compound & system & theory & remark & log10 of the uptake rate on Mo(110) over that on bare Al2O3 (550 °C) \\
\hline
bare Mo(110) versus bare amorphous Al2O3 & initial uptake of MoCl5 after the inhibitor (dimethylamino)trimethylsilane (100 Pa; a full layer wherever it stays), precursor at 10 Pa & transition-state theory on optB88-vdW//r²SCAN+rVV10 (no better than guessing on published processes) & r2SCAN+rVV10 missed its lab check on sticking probabilities; first steps on ideal surfaces, not a film's selectivity; one patch of a glass that a learned potential made; this approach missed its lab check on selectivity; uptake on Mo(110) may be too high & 0.3 \\